DFT results

PBEsol on HSE06 geometries run on diamond cubic silicon [Fd-3m], O at an interstitial site adjacent to an In substitutional, charge 0, spin 1/2, about Cs symmetry, nucleus: Si with 3 Si at 2.32 to 2.35 Å and 1 In at 2.53 Å, 3.79 Å from the atom with the most spin finished: N↑ − N↓ in the atom's Voronoi cell = 0.090 electrons
PBEsol on HSE06 geometries run on 4H-silicon carbide, W-on-Si substitution, 4H polytype, charge 0, spin 1, on the quasi-cubic site of Si, about C3v symmetry, nucleus: Si with 4 C at 1.87 to 1.91 Å, 3.03 Å from the atom with the most spin, mean of 3 alike finished: N↑ − N↓ in the atom's Voronoi cell = 0.027 electrons